DFT results

orthorhombic CoZnGeO4 (Cmcm) / r2SCAN+U / E(VB) − E(VB−1) in the spin channel of the valence-band maximum: 0.18 eV
monoclinic Pu2LiRb3Se6 (C2/m) / r2SCAN+rVV10 / DOS effective mass m_d* of the conduction band: 8.1 m_e / conduction-band effective DOS at 300 K: 5.7e+20 cm^-3 / separation between the lowest conduction band and the next one of the same spin: 0.02 eV / E_CBM(opposite spin) − E_CBM: 1.64 eV / hole effective mass m_h*: 7.9 m_e / hole DOS effective mass: 7.4 m_e
trigonal Zn2Ni2Sr3As4 (P-3m1) / r2SCAN meta-GGA / average volume per atom: 21.8 Å³/atom
orthorhombic ZnPt2Mg3 (Cmmm) / r2SCAN meta-GGA / average Bader charge of Mg: 1.61 e / average Bader charge of Pt: -2.06 e / average Bader charge of Zn: -0.70 e